Task: estimate the DFT-PBEsol result for AgHf3Mn2 (space group P4/mmm, tetragonal) (at 15 GPa).
Answer: volume 15.2 Å³ per atom

Task: estimate the DFT-HSE06 result for LiRhSe2 (space group P-3m1, trigonal) (at 8 GPa).
Answer: volume 16.0 Å³ per atom